Calculated properties

Calculations on Cu3In2Pd3SbSn (Pm) with GGA-PBEsol yield an average volume per atom of 17.5 Å³/atom.
With r²SCAN, we obtain for a slab cut parallel to the (110) plane of Ru-Rh-Al compound Ru4RhAl5 (about 9 Å thick ({310} on the underlying cubic axes), with Ga for the outermost Al) a work function of 4.25 eV.
With LDA, we obtain for the (010) surface plane of Y-Rh-Zn compound Y2Rh2Zn (Immm) (8.7 Å film) a work function of 3.34 eV.
With HSE, we obtain for a neutral Ca antisite on the Al site in Ca-Cu-Zn-Al compound CaCuZnAl (R3m) (32-atom cell) a density of states within about 0.4 eV of the Fermi energy of 0.343 states/eV per atom.
With TASK, we obtain for fluorite neptunium dioxide a total magnetic moment per atom of 1.00 μ_B/atom.
Calculations on the Ir-Al-Cd compound Ir21AlCd2 (Immm) with GGA-PBEsol yield an average volume per atom of 14.4 Å³/atom.
Calculations on the Ni-Zn compound Ni7Zn3 (C2/m) with r²SCAN (remark: doubtful) yield a lowest zone-center optical phonon frequency (negative if imaginary) of 101.6 cm⁻¹.
Calculations on a neutral S antisite on the Au site in AuNaO8S2 (P21/c) (48-atom cell) with r2SCAN+rVV10 yield a M_tot per cell of 1 Bohr magnetons and a largest atomic spin magnetic moment of 0.249 Bohr magnetons.
Calculations on the neutral Nb vacancy in barium metaniobate (BaNb2O6) (C2/m) (27-atom cell) with r²SCAN yield an average nearest-neighbor outward relaxation at the defect site of -0.091 Å and a maximum host-atom displacement of 1.176 Å.
Calculations on the Co-Ni-Ag compound Co3Ni2Ag3 (Cmmm) with LDA yield an average volume per atom of 12.3 Å³/atom.
With r²SCAN, we obtain for the vanadium molybdenum boride VMo3B4 (Pm) a ρ_calc of 7.919 g/cm^3, a mean NN distance of 2.056 Å, an a of 4.473 Å, a lattice parameter b of 3.054 Å, a cell parameter along the c axis of 5.865 Å and an angle between the a and c axes of the conventional cell of 90.66 °.
Calculations on the (100) surface plane of potassium cuprate(III) (KCuO2) (Cmcm) (6.7 Å film) with GAM (remark: doubtful: it includes the strain energy of another functional's geometry) yield a surface formation energy of 0.29 J/m2.